Simulation summary

trigonal AsSeCl (No. 156) / rev-vdW-DF2 / volume 24 Å³ per atom
In3P2As (Pm) / r²SCAN / lattice constant a 7.314 Å / lattice constant b 4.225 Å / lattice constant c 10.34 Å